1. HfO2 (hafnia) (Pmn2_1, #31), shear strain of +3.38% between the [100] and [010] directions: DFT-r2SCAN static dielectric constant 21 [measured: HfO2 (phase not stated): static permittivity 25 (gate dielectric)]
2. Na3IF2 (P-3m1, #164): SOGGA11 static dielectric constant 11
3. Na2K3Br5 (C2/m): DFT-r2SCAN static dielectric constant 6
4. ScHgRbF6 (P312, #149), ε_[11-20] = +2.4%, uniaxial: DFT-PBEsol static dielectric constant 8
5. SrGeBr6 (Fm-3m, #225): DFT-r2SCAN (remark: doubtful) static dielectric constant 12
6. Ba2CaZn3O3S3 (R3), -3% biaxial strain in the (0001) plane: DFT-PBEsol static dielectric constant 11
7. Au2TeS3 (Cc): DFT-PBEsol (remark: doubtful) static dielectric constant 22
8. ZnBa2O2ClBr (I4mm, #107): GAM static dielectric constant 15
9. ordered Na0.5Li0.5GaS2 (I-4, #82): DFT-r2SCAN static dielectric constant 8
10. Zn2PbSeTe2 (Cm, #8), constrained to the PbCd2SeTe2 lattice: DFT-PBEsol (remark: doubtful) static dielectric constant 15
11. ZnSe (zinc(II) selenide), P = 1 GPa: DFT-r2SCAN static dielectric constant 9 [measured: ZnSe (zincblende, F-43m) at ambient pressure: static permittivity 9.2]
12. ordered LiBa0.5Ca0.5Sb0.75As0.25 (Cm, #8): DFT-PBEsol (remark: doubtful: it relaxed to a cell whose proportions differ from the given one's by over 8%) static dielectric constant 24
13. MgB2C2 (Pnnm, #58), shear strain of +3.6% between the [010] and [001] directions: DFT-PBEsol static dielectric constant 13
14. Sb2SiO5 (Cmc2_1, #36): DFT-r2SCAN (remark: doubtful: it relaxed to a cell whose proportions differ from the given one's by over 8%) static dielectric constant 22
15. CaY2O4 (Fd-3m): DFT-PBEsol static dielectric constant 14
16. In2Bi2S5O (P1, #1), -2.25% isotropic strain within the (010) plane: DFT-r2SCAN static dielectric constant 40
17. ScGa5N6 (P-4m2): DFT-PBEsol static dielectric constant 11
18. MgZn5S2Se4 (Cm), -1.5% uniaxial strain along [001], other dimensions held: DFT-PBEsol static dielectric constant 9
19. rhombohedral tricalcium silicate, ε_[0001] = -0.5%, uniaxial: DFT-PBEsol static dielectric constant 10
20. Lu2Nb2S3O5 (P1): DFT-r2SCAN static dielectric constant 30
21. Zn2BeMgO4 (P3m1, #156): DFT-r2SCAN static dielectric constant 19
22. cubic double perovskite strontium aluminum tantalate: DFT-PBEsol static dielectric constant 26 [measured: static permittivity 11.78 (cubic, ordered)]
23. KCl2F (P4/mmm, #123): DFT-PBEsol (remark: doubtful: two programs disagree under PBEsol) static dielectric constant 18
24. CaLa2TiO6 (R3): DFT-r2SCAN (remark: doubtful) static dielectric constant 96